Calculated properties

* K2CdCl2Br2 (I4/mmm, No. 139): DFT (r2SCAN) (remark: doubtful) direction-averaged hole mass mh (harmonic mean) 1.714 m_0
* MnCl2 (P4/nbm, No. 125): hybrid DFT (HSE06) (remark: doubtful) direction-averaged hole mass mh (harmonic mean) 2.006 m_0
* C12H6N2O2S (P2_1/c, No. 14): rVV10 (remark: doubtful: the result may have an error that comes from the set-up or the analysis) direction-averaged hole mass mh (harmonic mean) 3.196 m_0
* Mg2HgZn2Se5 (I-4m2, No. 119): DFT (PBEsol) direction-averaged hole mass mh (harmonic mean) 0.296 m_0
* Y6ScGaN8 (P2/m, No. 10), +1.5% (001) biaxial strain: DFT (PBEsol) (remark: doubtful: the gap is so narrow that the bands may be inverted) direction-averaged hole mass mh (harmonic mean) 0.369 m_0
* NaCdPS4 (I-4, No. 82): TPSS direction-averaged hole mass mh (harmonic mean) 1.735 m_0
* CdPb3S3Se (R3m, No. 160), with the lattice vectors of MgPb3S3Se: DFT (r2SCAN) direction-averaged hole mass mh (harmonic mean) 0.321 m_0
* C4S6 (P2_1/c, No. 14), P = 3 GPa: r²SCAN+D3(BJ) direction-averaged hole mass mh (harmonic mean) 0.924 m_0
* Li2SnGeS4 (Cm, No. 8): DFT (LDA) (remark: doubtful) direction-averaged hole mass mh (harmonic mean) 0.499 m_0
* Li2AlGaSe2Te2 (P1, No. 1): AM05 (remark: doubtful) direction-averaged hole mass mh (harmonic mean) 0.744 m_0
* Lu2Cu2SrPbS6 (Amm2, No. 38): r²SCAN+SOC direction-averaged hole mass mh (harmonic mean) 1.192 m_0
* BaF2 (P63/mmc): EV93 (remark: doubtful) direction-averaged hole mass mh (harmonic mean) 2.608 m_0